{"formula": "O2 on Ru(0001) capped with one atomic layer of Rh at 1/2 ML O coverage", "xc": "the mean of r2SCAN and BEEF-vdW", "activation energy for O2 dissociation [eV]": 0.26, "O2 dissociative chemisorption energy [eV]": -1.25, "surface work function (WF) before interaction with the incident O2 [eV]": 6.31}
{"formula": "P-segregated Σ5(310) boundary in W (interstitial position 1)", "xc": "PET-MAD (a learned potential)", "energy of segregation per defect [eV]": -3.14, "excess volume [Å]": 0.751}
{"formula": "B for Si in plane 5 (site 1, with 4 Si as neighbours) at a contact of amorphous Ti0.50Si0.50 on Si, sample 3", "xc": "DFT (r2SCAN)", "ΔV (doped − undoped) [Å^3]": -11.2, "residual energy following removal of the dopant impurity [eV]": 0.0014, "magnitude of the residual volume change ΔV_res after dopant removal [Å^3]": 0.22}
{"formula": "As making the Si(0)-Si(+3)-O diffusion jump at the (001)-oriented Si/SiO2 boundary subjected to -1.2% strain (structural model A, entry no. 2: 2.33 Å Si-Si bond, 124° Si-O-Si angle)", "xc": "hybrid DFT (HSE06)", "defect formation energy E_form, taking the atom in crystalline silicon as the reference [eV]": 1.92, "reaction energy of the hop [eV]": 2.02}
{"formula": "In-for-Si substitution at plane 3, site 1 (4-fold coordinated by Si) in a-Ti0.50Si0.50-on-Si contact sample 11", "xc": "PET-MAD (a learned potential, unrelaxed)", "segregation energy relative to the bulk [eV]": -0.0479}
{"formula": "P-for-Si substitution at plane 3, site 1 (4-fold coordinated by Si) in a-Co0.50Si0.50-on-Si contact sample 1", "xc": "PET-MAD (a learned potential, unrelaxed)", "segregation energy relative to the bulk [eV]": -0.16}
{"formula": "Σ11(113) grain boundary in Cu with substitutional S at the loose site in a 3-fold supercell", "xc": "LDA (Quantum ESPRESSO, on a learned potential's structure, mesh ang: 38)", "energy of segregation per defect [eV]": -0.244}
{"formula": "4-fold supercell of the Σ11(113) copper grain boundary with one atom removed from the small-volume site", "xc": "PET-MAD (a learned potential, grain ang: 20, relaxed ang: 15)", "energy of segregation per defect [eV]": 0.0374, "grain-boundary energy γ_GB [J/m²]": 0.81, "excess volume [Å]": 0.358}
{"formula": "Li diffusion step along Si(0)–Si(II)–O at the model A (001) Si–SiO2 interface strained by +8.0% (entry 20, 2.36 Å Si–Si bond, 139° Si–O–Si angle, total charge +1)", "xc": "HSE06 (CP2K, on a learned potential's structure)", "reaction energy of the hop [eV]": -0.740, "energy barrier for the hop [eV]": 0.0904}
{"formula": "(11-21) grain boundary in Ru with O at interstitial sites 1 and 3", "xc": "PET-MAD (a learned potential)", "energy of segregation per defect [eV]": -0.632, "grain-boundary energy γ_GB [J/m²]": -0.284, "excess volume [Å]": 0.817}
{"formula": "(10-11) grain boundary in Ru with a vacancy at the tight site", "xc": "LDA (CP2K, on a learned potential's structure)", "area-specific resistance (ASR) [fΩ m²]": 0.5582}
{"formula": "Ga-for-Si substitution at plane 3, site 1 (4-fold coordinated by Si) in a-Ti0.50Si0.50-on-Si contact sample 2", "xc": "PET-MAD (a learned potential, unrelaxed)", "segregation energy relative to the bulk [eV]": -0.446}
{"formula": "oxygen on the (111) face of lead subjected to +6% strain", "xc": "BEEF-vdW (Quantum ESPRESSO)", "oxygen adsorption energy (θ = 1/4 ML) [eV]": -1.57, "work function change at 1/4 ML [eV]": -0.073, "frequency of the oxygen vibration normal to the surface at 1/4 ML coverage [cm-1]": 91.2}
{"formula": "selenium atom migrating via Si⁴⁺–N–Si⁴⁺, where nitrogen replaces the bridging oxygen, in the amorphous SiO2 network (structural model B, across 1, Si–O–Si angle of 114°)", "xc": "hybrid DFT (HSE06)", "defect formation energy E_form, taking the atom in crystalline silicon as the reference [eV]": -0.805, "reaction energy of the hop [eV]": -0.127, "energy barrier for the hop [eV]": 0.641}
{"formula": "boron jump along the Si⁰-Si¹⁺-O linkage (entry 47, with a bond length of 2.34 Å for Si-Si and an angle of 145° for Si-O-Si) in model E of the Si(110)-SiO2 interface with net charge +1", "xc": "hybrid DFT (HSE06)", "defect formation energy E_form (atom referenced to its energy in c-Si, reference host in the same charge state) [eV]": 1.98, "reaction energy of the hop [eV]": -2.20, "energy barrier for the hop [eV]": 0.223}
{"formula": "Ga-for-Si substitution at plane 3, site 1 (4-fold coordinated by Si) in a-Zr0.50Si0.50-on-Si contact sample 3", "xc": "HSE06 with spin–orbit coupling", "segregation energy relative to the bulk [eV]": -0.723, "n-SBH change [eV]": 0.556}
{"formula": "oxygen diffusion via Si⁰–Si²⁺–O in Si(001)/SiO2 interface model B (entry 30, d(Si–Si) = 2.37 Å, ∠Si–O–Si = 143°)", "xc": "PET-MAD (a learned potential)", "reaction energy of the hop [eV]": 5.59, "energy barrier for the hop [eV]": 5.88}
{"formula": "O2 on a one-atom-thick Au overlayer on Nb(110) (strained by +8%, O adatoms at 1/4 ML)", "xc": "PET-MAD (a learned potential)", "activation energy for O2 dissociation [eV]": 0.00, "O2 dissociative chemisorption energy [eV]": -8.66}
{"formula": "O-segregated Σ5(310) boundary in Cu (interstitial position 1)", "xc": "r2SCAN (CP2K, on a learned potential's structure)", "area-specific resistance (ASR) [fΩ m²]": 0.9285}
{"formula": "a Σ27(115) grain boundary in Co with H in hole 1 and Si for its tight atom", "xc": "PET-OMATPES (a learned potential)", "energy of segregation per defect [eV]": -0.356, "grain-boundary energy γ_GB [J/m²]": 0.498, "excess volume [Å]": 0.806}
{"formula": "Sb_Ge at the a-Ti0.50(Si,Ge)0.50/Si0.5Ge0.5 contact (plane 4, site 5, 3 Ge + 1 Si neighbours, wide sample 6)", "xc": "PET-MAD (a learned potential, unrelaxed)", "segregation energy relative to the bulk [eV]": -0.0102}
{"formula": "beryllium migrating through the Si⁰-Si³⁺-O linkage (entry 1, Si-Si distance 2.33 Å, Si-O-Si bond angle 114°) in model E of the SiO2/Si(111) interface with total charge +1 and -1.5% applied strain", "xc": "r2SCAN (CP2K, relaxed, mesh: 1, test path: True)", "defect formation energy E_form (atom referenced to its energy in c-Si, reference host in the same charge state) [eV]": -0.986, "energy barrier for the hop [eV]": 0.534}
{"formula": "C-doped Ru (10-11) grain boundary (dopant at interstitial position 1, cell enlarged 3-fold)", "xc": "LDA (CP2K, unrelaxed, minimal basis)", "area-specific resistance (ASR) [fΩ m²]": 0.3227}
{"formula": "B hopping along Ge(for Si⁰)-Si³⁺-O at a Si(110)/SiO2 interface, model E (entry 1: Si-Si 2.34 Å, Si-O-Si 115°) at +3.0% strain with charge +1", "xc": "PET-MAD (a learned potential)", "reaction energy of the hop [eV]": 1.40, "energy barrier for the hop [eV]": 1.40}
{"formula": "oxygen on the (111) face of silver subjected to +2% strain", "xc": "the mean of r2SCAN and BEEF-vdW", "oxygen adsorption energy (θ = 1/4 ML) [eV]": -0.447, "O adsorption energy (θ = 1/4 → 1/2 ML) [eV]": 0.478, "adsorption energy E_ads of the O added between 1/2 and 1 ML [eV]": 1.52, "work function change at 1/4 ML [eV]": 1.15, "frequency of the oxygen vibration normal to the surface at 1/4 ML coverage [cm-1]": 347, "energy cost of switching the first and second atomic layers with O on the surface [eV per atom]": 0.00}
{"formula": "Si hopping along Si¹⁺-Si³⁺-O at a Si(110)/SiO2 interface, model C (entry 51: Si-Si 2.40 Å, Si-O-Si 141°) at -5.0% strain", "xc": "PET-MAD (a learned potential)", "defect formation energy E_form, taking the atom in crystalline silicon as the reference [eV]": 3.83, "energy barrier for the hop [eV]": 1.33}
{"formula": "a Σ5 twist (100) grain boundary in Co, second form, with B in hole 1 and B in hole 2 and S in hole 3", "xc": "PET-OMATPES (a learned potential)", "energy of segregation per defect [eV]": -1.99, "grain-boundary energy γ_GB [J/m²]": -1.49, "excess volume [Å]": 0.740}
{"formula": "substitutional P on Si site 2 (2 Ge and 2 Si neighbors) in layer 3 of the a-Ti0.50(Si,Ge)0.50/Si0.5Ge0.5 interface (sample 9)", "xc": "HSE06 with spin–orbit coupling", "segregation energy relative to the bulk [eV]": -0.247, "n-SBH change [eV]": -0.477}
{"formula": "Σ9(221) grain boundary in Cu with C in hole 1 and C in hole 3 and C for its roomy atom and C for its tight atom", "xc": "PET-MAD (a learned potential)", "energy of segregation per defect [eV]": -0.532, "grain-boundary energy γ_GB [J/m²]": -0.903, "excess volume [Å]": 1.55}
{"formula": "P-for-Si substitution at plane 5, site 2 (4-fold coordinated by Si) in a-Ti0.50Si0.50-on-Si contact sample 5", "xc": "r2SCAN (VASP, relaxed)", "segregation energy relative to the bulk [eV]": -0.0929, "n-SBH change [eV]": -0.626, "ΔV (doped − undoped) [Å^3]": -0.769}
{"formula": "Sb-for-Si substitution at plane 4, site 1 (4-fold coordinated by Si) in a-Ti0.50Si0.50-on-Si contact sample 11", "xc": "HSE06 with spin–orbit coupling", "segregation energy relative to the bulk [eV]": 0.0617, "n-SBH change [eV]": -0.509}
{"formula": "Al(SH) insertion into H3Si-OSiH3", "xc": "CCSD(T) at the basis limit", "E(separated reactants) − E(complex) [kJ mol⁻¹]": 19.60, "barrier to insertion [kJ mol⁻¹]": 31.67, "energy of reaction [kJ mol⁻¹]": -147.48}